DFT results

formula  symmetry  system  measured  functional  remark  result
Zr₄WGe₃  I4/mcm  -  -  r2SCAN+SOC  -  electronic density of states near the Fermi level (within about 0.4 eV) 0.525 states/eV per atom
Co₈BC₃  C2/m  nonmagnetic calculation  -  SCAN+rVV10  -  electronic density of states near the Fermi level (within about 0.4 eV) 1.005 states/eV per atom
Sc₄NiPt₃Cu₄Sn₄  P4̄3m  +3% (001) biaxial strain, out-of-plane dimension fixed  -  GGA-PBEsol  -  electronic density of states near the Fermi level (within about 0.4 eV) 0.388 states/eV per atom; mean in-plane normal stress in the tension-positive convention 7.009 GPa
Hf₂Zr₆ON  P4/mmm  P4/mmm ordered phase, 33% dissimilar pairs  -  r²SCAN  -  electronic density of states near the Fermi level (within about 0.4 eV) 0.756 states/eV per atom; configurational energy (Fm3̄m ordering taken as zero) 3.927 meV atom⁻¹
TaW₄CrN₆  P6̄m2  -  -  GGA-PBEsol  -  electronic density of states near the Fermi level (within about 0.4 eV) 0.574 states/eV per atom; DOS spin polarization near EF 8.50 %; highest spin moment of any atom 0.481 μB
W₃Cr₃C₂N₄  P3m1  cell parameters taken from Nb₃Cr₃C₂N₄  -  r²SCAN  -  electronic density of states near the Fermi level (within about 0.4 eV) 0.483 states/eV per atom; DOS spin polarization near EF 27.13 %; highest spin moment of any atom 2.656 μB
Hf₅S₂Se₆Te₂  P3m1  (0001) biaxial strain, ε = +2.4%  -  v2-sregTM  -  electronic density of states near the Fermi level (within about 0.4 eV) 0.186 states/eV per atom
Mo2AuSe4  Fd-3m  on the lattice of Cr2AuSe4  -  r2SCAN+rVV10  -  electronic density of states near the Fermi level (within about 0.4 eV) 0.430 states/eV per atom; DOS spin polarization near EF 67.79 %; highest spin moment of any atom 2.067 μB
BaFePtO₆  P3̄1c  nonmagnetic calculation  -  r²SCAN  -  electronic density of states near the Fermi level (within about 0.4 eV) 0.677 states/eV per atom; relative energy vs. the run started from ferromagnetic order 888.9 meV per Fe atom
Hf₃Fe₂Ni  I4/mmm  I4/mmm ordered phase, 67% dissimilar pairs  -  vdW-DF3-opt1  -  electronic density of states near the Fermi level (within about 0.4 eV) 0.780 states/eV per atom; configurational energy (P4/mmm ordering taken as zero) 4.557 meV atom⁻¹
Zr₄Pd₄Cu₄Ga₂AlIn  I4̄2m  -  -  DFT-LDA  -  electronic density of states near the Fermi level (within about 0.4 eV) 0.419 states/eV per atom
WTiSi₂C₄  P3m1  P3m1 ordered phase, 20% dissimilar pairs  -  WC  doubtful: the average over energy may be far from the value at the Fermi level itself, and can even change the other way  electronic density of states near the Fermi level (within about 0.4 eV) 0.282 states/eV per atom
MgCoNi3O8  R-3m  +3% biaxial strain in the (11-20) plane, other dimensions held  -  HISS  doubtful: the cells may differ in a second way, such as a distortion that only some of them made, so their differences needn't come from the stated change  electronic density of states near the Fermi level (within about 0.4 eV) 0.321 states/eV per atom; E(ε) − E(0) 10.45 meV atom⁻¹; mean in-plane normal stress in the tension-positive convention 7.399 GPa
ordered Mo₁.₅W₁.₅Sn  R3̄  -  -  HSE  -  electronic density of states near the Fermi level (within about 0.4 eV) 0.438 states/eV per atom
Rb₆Bi₂SC₄O₁₆  Fd3̄  -  -  GGA-PBEsol  -  electronic density of states near the Fermi level (within about 0.4 eV) 0.198 states/eV per atom
Zr₃CrSi₄C₈  P1  -  -  TM  -  electronic density of states near the Fermi level (within about 0.4 eV) 0.277 states/eV per atom; DOS spin polarization near EF 28.29 %; highest spin moment of any atom 1.079 μB
V6MnCo  Cmmm  -  -  HISS  -  electronic density of states near the Fermi level (within about 0.4 eV) 0.690 states/eV per atom
NbWZr2S8  P3m1  -  -  r2SCAN+D3(BJ)-ATM  -  electronic density of states near the Fermi level (within about 0.4 eV) 0.326 states/eV per atom
Hf₂Sn₃Te₁₀  P3̄m1  -  -  DFT-LDA  -  electronic density of states near the Fermi level (within about 0.4 eV) 0.416 states/eV per atom
Ni9AuSb2  P4/mmm  -  -  GGA-PBEsol  -  electronic density of states near the Fermi level (within about 0.4 eV) 1.171 states/eV per atom; DOS spin polarization near EF -4.43 %; highest spin moment of any atom 0.133 μB
Cu₃AsS₄  Pc  -  -  HSE  -  electronic density of states near the Fermi level (within about 0.4 eV) 0.440 states/eV per atom
Pt₆Cu₈SnPb  P1̄  (001) biaxial strain, ε = -0.5%  -  r²SCAN  -  electronic density of states near the Fermi level (within about 0.4 eV) 0.321 states/eV per atom; E(ε) − E(0) 0.516 meV atom⁻¹; mean in-plane normal stress in the tension-positive convention -1.109 GPa
Ru₄Cu₅Al₃  P3m1  -  -  HISS+SOC  -  electronic density of states near the Fermi level (within about 0.4 eV) 0.405 states/eV per atom
Mg₃IrO₆  R3̄  (0001) biaxial strain, ε = +2%  -  OFR2  -  electronic density of states near the Fermi level (within about 0.4 eV) 0.625 states/eV per atom
Fe₂CuAl₂Ga  I4/mmm  -  -  MVS  -  electronic density of states near the Fermi level (within about 0.4 eV) 0.727 states/eV per atom; highest spin moment of any atom 2.103 μB
hexagonal Mg2Ni  P6222  +2.25% shear strain between [11-20] and [1-100]  -  r²SCAN  -  electronic density of states near the Fermi level (within about 0.4 eV) 0.475 states/eV per atom; E(ε) − E(0) 1.063 meV atom⁻¹; τ 0.923 GPa
W₂CrTe₄Se₂  P3m1  nonmagnetic calculation  -  BEEF-vdW  -  electronic density of states near the Fermi level (within about 0.4 eV) 0.417 states/eV per atom
BaPdRhGe₂  F222  at 1 GPa  -  r²SCAN  -  electronic density of states near the Fermi level (within about 0.4 eV) 0.526 states/eV per atom
Ni₂AgS₄  Fd3̄m  -  -  GGA-PBEsol  -  electronic density of states near the Fermi level (within about 0.4 eV) 0.603 states/eV per atom
B2 VRu  Pm-3m  -  -  GGA-PBEsol  -  electronic density of states near the Fermi level (within about 0.4 eV) 1.650 states/eV per atom
MnAu  Pm3̄m  -  MnAu (phase not stated): ordered moment 4.6 μB (for Mn, neutron diffraction)  DFT-LDA  doubtful: the cell's symmetry or starting geometry may have kept it from a lower structure  electronic density of states near the Fermi level (within about 0.4 eV) 0.639 states/eV per atom; highest spin moment of any atom 3.651 μB
Ni₂Pd₈Ga  C2/m  antiferromagnetic order between adjacent (110) planes  -  GGA-PBEsol  -  electronic density of states near the Fermi level (within about 0.4 eV) 1.431 states/eV per atom; highest spin moment of any atom 0.534 μB; energy with respect to the ferromagnetically initialized state 46.10 meV per Ni atom